{"compound": "low-density amorphous InGaZnO4 (5.53 g/cm³)", "system": "O atom (neighbours Ga at 1.80 Å (which has 4 O), Zn at 1.98 Å (4 O), In at 2.06 Å (3 O); 1.76 Å from the defect) at an O vacancy (charge +1; the missing O was bonded to 3 In and 1 Ga; nearest metals Ga at 2.2 Å, In at 2.3 Å, In at 2.4 Å, In at 2.8 Å and In at 3.0 Å)", "method": "LAK on r2SCAN geometries", "remark": "not checked against measurements; a learned potential made the glass; this form is never the stable one in HSE06", "A_iso(¹⁷O) [MHz]": -33.8, "smallest-magnitude principal value of the ¹⁷O hyperfine tensor [MHz]": -21.8, "intermediate-magnitude principal component of the oxygen-17 hyperfine interaction [MHz]": -22.1, "¹⁷O hyperfine coupling Azz (largest-magnitude principal value) [MHz]": -57.5}